Calculated properties

Within RPBE, a single W adatom on Pt(111) under 1.5% of biaxial tension (remark: not checked against measurements) is found to have an adatom migration barrier for hopping in the most favourable direction of 0.479 eV and an energy barrier for the exchange mechanism with a surface atom of 0.507 eV.

a lone Ag ad-atom on Cu(110) was studied in DFT (PBEsol) (remark: the same calculation in r2SCAN+rVV10 missed its lab check on barriers), where its adatom migration barrier for hopping in the most favourable direction equals 0.297 eV, its adatom migration barrier for hopping in the second most favorable direction equals 1.075 eV and its energy barrier for the exchange mechanism with a surface atom equals 0.446 eV.

Within r²SCAN+rVV10, a lone Mg ad-atom on Rh(110) (remark: this method missed its lab check on barriers; the slab's magnetism may be an artefact) is found to have an adatom migration barrier for hopping in the most favourable direction of 0.199 eV, an adatom migration barrier for hopping in the second most favorable direction of 1.139 eV and an energy barrier for the exchange mechanism with a surface atom of 0.718 eV.

a single Pt adatom on Mo(110) under 3% of biaxial tension was studied in RPBE (remark: not checked against measurements), where its adatom migration barrier for hopping in the most favourable direction equals 0.471 eV.

Within rev-vdW-DF2, a single Zn adatom on Ru(0001), with a full layer of H in fcc hollows (remark: the same calculation in r2SCAN+rVV10 missed its lab check on barriers) is found to have an adatom migration barrier for hopping in the most favourable direction of 0.098 eV.